Crystal  Space group  Case  Theory  Remark  Theoretical bandgap [eV]  measured
Ba₃In₂As₃P  C2, no. 5  -  DD-r²SCANH  -  1.74  -
Mg₂Cd₄SeSTe₄  C2, no. 5  -  hybrid DFT (HSE06)  -  1.27  -
TiTaGaC  P-3m1, no. 164  with the lattice vectors of HfTaGaC  PBEsol+SOC  -  0.00  -
Al₃P₂Sb  I-4m2, no. 119  (001) biaxial strain, ε = -2%  DFT-LDA  -  0.62  -
Cs₂AgAuTe₂  Amm2, no. 38  -  rev-vdW-DF2  -  0.00  -
CsISO₂  Cm, no. 8  -  hybrid DFT (HSE06)  -  4.05  -
CoB (cobalt monoboride)  Pnma, no. 62  applied [001]–[010] shear of +3%  rVV10  -  0.00  unstrained CoB (Pnma): band gap 0 eV (a metal, no gap)
In₄N₃P  I-42m, no. 121  -  SCAN  -  0.00  -
alpha-copper indium diselenide  -  under 4 GPa  r²SCANh  -  0.78  CuInSe2 (chalcopyrite, I-42d) at ambient pressure: band gap 1.04 eV (300 K)
TlBiCl₆  P312, no. 149  -  MN12-SX  -  3.04  -
Mn2N  P63/mmc  at 6 GPa  HISS  -  0.00  -
Pt₂CuAl  Cmmm, no. 65  -  optPBE-vdW  -  0.00  -
half-Heusler LiAlSn  -  -  hybrid DFT (HSE06)  -  0.44  -
SrSiO3  Pm-3m  -2.4% uniaxial strain along [110], other dimensions held  hybrid DFT (HSE06)  -  4.97  -
PtAg₃  Pm-3m, no. 221  +2% (111) biaxial strain, out-of-plane dimension fixed  DFT (r2SCAN)  -  0.00  -
Al₃PSb₂  Imm2, no. 44  (001) biaxial strain, ε = +1.5%  PBEsol+D3  -  0.77  -
Ti3Zn2Si  P4/mmm  on the lattice of Ti3Zn2Ga  DFT (r2SCAN)  -  0.00  -
Zr₂N  P-3m1, no. 164  -  hybrid DFT (HSE06)  -  0.00  -
WNi₃Pd  Cm, no. 8  -  DFT (r2SCAN)  -  0.00  -
Hf₃NbC₂N₂  P-6m2, no. 187  with the lattice vectors of Hf₃ZrC₂N₂  vdW-DF-cx  -  0.00  -
Na₂BaSiTe₄  I-42m, no. 121  -  SCAN  -  1.39  -
In₃Ga₂N₅  R3m, no. 160  -  hybrid DFT (HSE06)  -  1.03  -
Al4N3P  P-43m  at 8 GPa  DFT (r2SCAN)  doubtful: the gap is so narrow that the bands may be crossed or inverted  0.02  -
Cd5ZnSe6  P3m1  -  hybrid DFT (HSE06)  -  1.54  -